DFT results

Zn2CoMnO4 in Pm was studied in r²SCAN+U, where its calculated minimum direct energy gap equals 1.07 eV.
Within HSE06 hybrid DFT, In2FeMnO6 in P21/c is found to have a calculated minimum direct energy gap of 2.37 eV.